Task: estimate the DFT-LDA result for a neutral Be vacancy (4-fold site) in CaBe2Ge2 [P4/nmm] (30-atom cell).
Answer: N(E) within ~0.4 eV of EF 0.211 states/eV per atom

Task: estimate the DFT (PBEsol) result for bcc iron (111) (8.9 Å film).
Answer: surface energy σ 3.20 J m⁻²
Experimentally, Fe (Im-3m) has a mean surface energy of 1.95 J/m² (in ultra high vacuum or helium).

Q: What does DFT (PBEsol) give for ordered Al₀.₅Ga₀.₅N (100) [No. 115] (4.7 Å film)?
A: The calculated bandgap energy is 1.37 eV.

Task: estimate the DFT (PBEsol) result for In_Sn (next to 3 Ge and 1 Si) in Sn₂SiGe₃ [No. 156] (1 in 8).
Answer: substitution energy E_sub 0.34 eV

Q: What does r2SCAN meta-GGA give for Mo_Ti (3-fold site) in Ti₃AlC₂ (titanium aluminum carbide 312) [No. 194] (16.7% Mo) (remark: doubtful: the average over energy may be far from the value at the Fermi level itself, and can even change the other way)?
A: The N(E) within ~0.4 eV of EF is 0.311 states/eV per atom.

Q: What does PET-MAD-S 1.6 (machine-learned potential) give for face-centered cubic gold (111) (9.5 Å film)?
A: The surface energy σ is 0.84 J m⁻².
Measurements on Au (fcc, Fm-3m) find a mean surface energy of 1.4 J/m².

Task: estimate the HSE06@PBE result for In₂GaP₃ (112̄0) [No. 156] (4.1 Å film).
Answer: CBM depth below vacuum 3.39 eV

Q: What does vdW-DF-C09 give for Sr₂ZrTiO₆ (100) [No. 87] (5.7 Å film) (remark: doubtful: it includes the strain energy of another functional's geometry)?
A: The surface energy σ is 1.30 J m⁻².

Q: What does DFT (PBE) give for Mg4SiGe3N8 [P1]?
A: The V/N is 11.8 Å^3/atom.

Q: What does SevenNet-0 (machine-learned potential) give for RuNbO₄ (100) [No. 65] (13.0 Å film)?
A: The surface energy σ is 1.08 J m⁻².

Q: What does r2SCAN+D3(BJ)-ATM give for the (311) surface of strontiofluorite (strontium fluoride) (8.8 Å film)?
A: The surface energy σ is 1.13 J m⁻².
In experiments on SrF2 (fluorite, Fm-3m), the surface energy is 0.26 J/m² (controlled cleavage).

Q: What does DFT-LDA give for CaMgRh₄O₈ [No. 216]?
A: The E_f is -1.61 eV atom⁻¹.

Task: estimate the DFT (PBE) result for Ta₄Ti₂NbVB₈ [No. 12].
Answer: N(E) within ~0.4 eV of EF 0.252 states/eV per atom

Q: What does optB88-vdW give for C54 titanium digermanide (100) (5.0 Å film)?
A: The calculated bandgap energy is 0.00 eV.
In experiments on bulk TiGe2 (Fddd), the band gap is 0 eV (metallic, no gap).

Task: estimate the DFT (PBE) result for the (110) surface of tetrataenite (NiFe) (8.7 Å film).
Answer: N(E) within ~0.2 eV of EF 0.852 states/eV per atom, spin polarization near the Fermi level -57.00 % and largest single-site spin moment (m_max) 2.917 Bohr magnetons

Task: estimate the DFT (PBEsol) result for alpha-gallium oxide (101̄1) [No. 167] (4.1 Å film).
Answer: ionization potential (IP) 7.06 eV

Q: What does LAK give for As substituting for P (next to 6 Os and 3 Zr) in ZrOsP [P31m] (1 in 9) (remark: doubtful: the average over energy may be far from the value at the Fermi level itself, and can even change the other way)?
A: The N(E) within ~0.4 eV of EF is 0.419 states/eV per atom.

Q: What does BLYP give for TiTaO₄ [No. 109]?
A: The magnetic moment per atom is 0.17 μB per atom.

Q: What does DFT (PBEsol) give for a sheet of Sn2GeBi3Sb3Se12?
A: The mean NN distance is 2.792 angstrom, the vertical distance between the top and bottom atoms is 10.54 angstrom, the length of lattice vector a is 7.005 angstrom, the avg. distance from Ge to its 3 NNs is 2.578 angstrom and the avg. distance from Sn to its 3 NNs is 2.773 angstrom.

Task: estimate the revPBE+D3(BJ) result for fcc cadmium (001) (6.8 Å film) (remark: doubtful).
Answer: N(E) within ~0.2 eV of EF 0.455 states/eV per atom

Task: estimate the LAK result for rock-salt lithium chloride (110) [No. 225] (14.3 Å film) (remark: doubtful: it includes the strain energy of another functional's geometry).
Answer: surface energy σ 0.43 J m⁻²

Task: estimate the DFT (PBEsol) result for Heusler MnNi2Sb [Fm-3m].
Answer: N(E) within ~0.4 eV of EF 0.573 states/eV per atom, spin polarization near the Fermi level -12.50 % and largest single-site spin moment (m_max) 3.478 Bohr magnetons

Task: estimate the DFT-LDA result for v_Cu⁰ in CaCuO₂ [No. 123] (32-atom cell, from the pure elements) (remark: doubtful).
Answer: formation energy E_f 1.72 eV

Task: estimate the r2SCAN+D4 result for matteuccite (NaH₃SO₅).
Answer: calculated bandgap energy 6.32 eV

Q: What does DFT-LDA give for MnNiP [No. 189] (remark: doubtful: the average over energy may be far from the value at the Fermi level itself, and can even change the other way)?
A: The spin polarization near the Fermi level is -43.27 %.

Task: estimate the r2SCAN+D3(BJ)-ATM result for AlTaO₄ (aluminum tantalate) [No. 12].
Answer: E_f -3.21 eV atom⁻¹

Q: What does DFT (PBEsol) give for YCuAsP [No. 129]?
A: The length of lattice vector a is 3.778 angstrom and the c-axis length is 9.633 angstrom.

Task: estimate the r2SCAN meta-GGA result for S substituting for As in Cd2AsCl [R3m] (under +2.4% of biaxial strain in the (0001) plane (on the ordered crystal's own axes), 25% S).
Answer: calculated highest occupied to lowest unoccupied eigenvalue gap 0.000 eV

Q: What does revPBE give for Ru₂RhCoAl₄ [No. 123]?
A: The N(E) within ~0.4 eV of EF is 0.474 states/eV per atom.

Task: estimate the DFT (PBEsol) result for InGaCuO4 [R3m].
Answer: largest single-site spin moment (m_max) 0.590 Bohr magnetons

Q: What does MACE-MPA-0 (machine-learned potential) give for ScNbSiGe [No. 26]?
A: The V/N is 17.0 Å^3/atom.

Q: What does DFT (PBE) give for MoGeSi (100) [No. 62] (9.3 Å film)?
A: The N(E) within ~0.2 eV of EF is 0.524 states/eV per atom.